{"formula": "C2 La1 Na1 O6(001) slab", "sg": "Pmc21, No. 26", "xc": "r²SCAN+rVV10", "surface energy [J m-2]": 0.75}
{"formula": "Fe6Zn", "sg": "R-3m", "case": "(01-18) surface", "xc": "r²SCAN", "surface energy [J m-2]": 2.33}
{"formula": "ordered Sn0.25Ge0.75Te(310) slab", "sg": "Pm-3m, No. 221", "xc": "r²SCAN+rVV10", "remark": "perhaps lowered by a distortion", "surface energy [J m-2]": 0.35}
{"formula": "KAuO2", "sg": "Pmmm", "case": "(010) surface", "xc": "r²SCAN", "remark": "may be polar", "surface energy [J m-2]": 1.03}